DFT results

We ran PBEsol on zinc-blende CdS (F-43m) (at 8 GPa) and found that its n<sub>e</sub> − n<sub>o</sub> is 0.000. As measured, CdS (P63mc) at ambient pressure has a size of the birefringence of 0.017 (single crystal, at 1400 nm).